Computed values

PBEsol predicts that scandium aluminum germanide (ScAlGe) (#139) has a D(E) averaged from about 0.2 eV below to about 0.2 eV above EF of 0.405 states/eV per atom, a G_VRH of 48.42 GPa, an E_VRH of 124.2 GPa, a C11 of 160.7 GPa, a C12 of 82.33 GPa and a C13 of 37.13 GPa. HISS predicts that barium copper arsenide (BaCu2As2) (#129) has a D(E) averaged from about 0.2 eV below to about 0.2 eV above EF of 0.293 states/eV per atom. optB88-vdW gives calcium nickel germanide (CaNi2Ge2) (#139) a D(E) averaged from about 0.2 eV below to about 0.2 eV above EF of 0.617 states/eV per atom. rVV10 gives CGe3Sn6 (#160) a D(E) averaged from about 0.2 eV below to about 0.2 eV above EF of 0.157 states/eV per atom. BEEF-vdW gives MoNi6In intermetallic (#123) a D(E) averaged from about 0.2 eV below to about 0.2 eV above EF of 0.952 states/eV per atom. r2SCAN predicts that chromium germanide (CrGe) (#198) (+0.5% isotropic strain within the (001) plane) has a D(E) averaged from about 0.2 eV below to about 0.2 eV above EF of 0.522 states/eV per atom, an electron spin polarization in an energy window around EF of -43.39 %, a maximum local spin moment of 2.055 μ_B, a total energy per atom referenced to zero strain of 0.585 meV/atom and an average in-plane stress (σxx + σyy)/2 (tensile > 0) of 1.429 GPa. revTPSS predicts that Mg3Au4Sn (Im-3m) has a D(E) averaged from about 0.2 eV below to about 0.2 eV above EF of 0.301 states/eV per atom. HSE06 predicts that HfIrAl (F-43m) has a D(E) averaged from about 0.2 eV below to about 0.2 eV above EF of 1.462 states/eV per atom and an avg. Fermi velocity vF of 2.629 10⁵ m/s. PBEsol gives GeO6Ru2 (#162) a D(E) averaged from about 0.2 eV below to about 0.2 eV above EF of 0.585 states/eV per atom, an electron spin polarization in an energy window around EF of 32.01 % and a maximum local spin moment of 0.593 μ_B. AM05 predicts that RuW2N3 (Cm) has a D(E) averaged from about 0.2 eV below to about 0.2 eV above EF of 0.302 states/eV per atom. PBEsol predicts that CaAg2Cu4 intermetallic (#139) has a D(E) averaged from about 0.2 eV below to about 0.2 eV above EF of 0.347 states/eV per atom. r²SCAN+SOC predicts that Au3Li intermetallic (#123) (constrained to the Au3Zn lattice) has a D(E) averaged from about 0.2 eV below to about 0.2 eV above EF of 0.290 states/eV per atom. r2SCAN gives V4RhAu3 intermetallic (#139) (remark: doubtful: the cells may be in different spin or electronic states, so their differences needn't come from the stated change) a D(E) averaged from about 0.2 eV below to about 0.2 eV above EF of 0.881 states/eV per atom. AM05 gives manganese silicide (Mn5Si) (#65) (pressure: 6 GPa) a D(E) averaged from about 0.2 eV below to about 0.2 eV above EF of 1.222 states/eV per atom, an electron spin polarization in an energy window around EF of 42.44 % and a maximum local spin moment of 2.083 μ_B. HSE06 predicts that NbGa intermetallic (#63) (remark: doubtful: the average over energy may be far from the value at the Fermi level itself, and can even change the other way) has a D(E) averaged from about 0.2 eV below to about 0.2 eV above EF of 0.189 states/eV per atom. HSE06 predicts that Li3Zn intermetallic (#225) has a D(E) averaged from about 0.2 eV below to about 0.2 eV above EF of 0.393 states/eV per atom and an avg. Fermi velocity vF of 8.588 10⁵ m/s.